Simulation summary

| Formula | Space group | Theory | Remark | Cu2SiS3–Cu2SiSe3 mixing energy (Cmc21 endmembers as reference) [meV/atom] |
|---|---|---|---|---|
| Cu2SiSe2S | Cmc21, no. 36 | N12 | doubtful: it includes the strain energy of another functional's geometry | 17 |